Computed values

- the aqueous equilibrium [In(H2O)6]³⁺ + SO4²⁻ ⇌ [In(SO4)(H2O)5]⁺ + H2O, ligand, in any protonation state: sulfate: r2SCAN-D4/SMD//B3LYP-D4 with no outer waters (remark: the same calculation in ωB97M-V/SMD missed its lab check; the method's mean absolute error on like measurements is 8.8 log units) log₁₀ K_bind (25 °C) 17.2
- reaction 5 Al(CH3CH(CH2)CH3)3(g) + TiCpCl3(g) → Al3Ti(s) + AlCp(g) + AlCl3(g) + 15 CH3C(CH2)CH3(g) + 15/2 H2(g): RPBE//rev-vdW-DF2 (remark: this method missed its lab check, putting depositions too far uphill) reaction energy (electronic) 7.56 eV, free energy of reaction, ΔG_r, at 200 °C and a partial pressure of 1 bar for each gas -7.59 eV, free energy of reaction, ΔG_r, at 300 °C and a partial pressure of 1 bar for each gas -10.27 eV, free energy of reaction, ΔG_r, at 400 °C and a partial pressure of 1 bar for each gas -12.96 eV